Computed values

With RPBE on rescaled rev-vdW-DF2 geometries, we obtain for Si in place of one Mo atom 1.7 Å below the Si-terminated hexagonal MoSi2(10-11) surface (silicon relaxes away from the ideal site) (remark: the same calculation in rev-vdW-DF2 missed its lab check on pure metals) a substitution energy (Si taken from solid Si, Mo returned to solid Mo) of 2.05 eV and a segregation energy (from the like site 4.6 Å deep, negative if this site is favored) of -2.05 eV.